RhGe (space group Pnma) (r2SCAN structure, axes b < a < c) was studied in PBEsol + Boltzmann transport with a constant mean free path (remark: not checked against measurements), where its transverse Lorentz-force magnetoresistance Δρ/ρ (mean over three axes, B × MFP = 100 T nm) equals 1.2 %, its transverse Lorentz-force magnetoresistance Δρ/ρ (mean over three axes, B × MFP = 1000 T nm) equals 37 %, its ordinary (orbital) longitudinal magnetoresistance averaged over three axes at a field–mean-free-path product of 100 T nm equals 0.83 % and its ordinary (orbital) longitudinal magnetoresistance averaged over three axes at a field–mean-free-path product of 1000 T nm equals 29 %.